r2SCAN+rVV10 predicts that the (010) face of orthorhombic Ge5Te4S in Imm2, No. 44 (GeS termination above Ge, from the bulk band edges) has an EA of 4.0 eV.

r2SCAN meta-GGA predicts that the (001) surface of Ba2BiO4 in P1 (ending in O over O, 2 Ba and 2 O, from the bulk band edges) has an EA of 2.1 eV.

HSE06 hybrid DFT gives the (100) face of sulvanite Cu3NbS4 in P-43m, No. 215 (half a plane of Cu termination above 2 S, from the bulk band edges) an EA of 2.7 eV.

r2SCAN+rVV10 gives the (101) surface of Ca4Sb2S in I-42d (ending in half a plane of Sb over Ca, from the bulk band edges) an EA of 2.4 eV.

r2SCAN meta-GGA gives the (02-27) face of rhombohedral Ba3In4O9 in R32, No. 155 (BaIn2O3 (out of Ba3In4O7) termination above O, from the bulk band edges) an EA of 2.6 eV.

r2SCAN meta-GGA predicts that the (010) face of orthorhombic SrCaZnAsP in Cmc21, No. 36 (Sr termination above As, from the bulk band edges) has an EA of 1.7 eV.

r2SCAN+rVV10 predicts that the (001) face of monoclinic Rb3BAs2 in C2/c, No. 15 (Rb termination above As, from the bulk band edges) has an EA of 0.6 eV.

HSE06 hybrid DFT gives the (001) face of perovskite CuSeO3 (O termination above 2 O, from the bulk band edges) an EA of 3.9 eV.

r2SCAN meta-GGA predicts that the (01-12) surface of delafossite AgAlO2 in R-3m (ending in O over AgAl, from the bulk band edges) has an EA of 3.8 eV.

HSE06 hybrid DFT gives the (110) surface of GaCrTaO6 in P42nm (ending in 3 O over Ga2Cr2Ta2O6, from the bulk band edges) an EA of 6.0 eV.

HSE06 hybrid DFT predicts that the (10-2) face of monoclinic CuMg(SeO4)2 in P21/c, No. 14 (O termination above half a plane of Cu and O, from the bulk band edges) has an EA of 5.2 eV.

HSE06 hybrid DFT predicts that the (010) surface of MnSiO3 in P21/c (ending in MnO2 over Mn, from the bulk band edges) has an EA of 2.3 eV.

HSE06 hybrid DFT gives the (001) face of triclinic Y6OsI10 in P-1, No. 2 (I termination above I and I, from the bulk band edges) an EA of 3.7 eV.

HSE06 hybrid DFT gives the (01-12) surface of KIn3Cr2O8(OH)6 in R-3m (ending in 2 O over 2 H, KIn, 2 H, 2 O, O, 2 O, O and CrH, from the bulk band edges) an EA of 4.5 eV.

r2SCAN meta-GGA predicts that the (11-20) face of rhombohedral YBi2ScO6 in R3, No. 146 (O termination above O and O, from the bulk band edges) has an EA of 2.9 eV.

r2SCAN meta-GGA predicts that the (112) surface of NaLi3(NH2)4 in I-4 (ending in LiH over LiH and NH2, from the bulk band edges) has an EA of 1.3 eV.